First-principles data

With DFT-r2SCAN, we obtain for a Ga atom (neighbours O at 1.82, 1.85, 1.85 and 1.88 Å; nearest metal Zn at 2.82 Å) in InGaZnO4 in the amorphous state (quenched structure 6, no defects) (remark: not checked against measurements; a learned potential made the glass) a Ga 1s binding energy shift without final-state effects, relative to the Ga average in the defect-free film of 0.16 eV.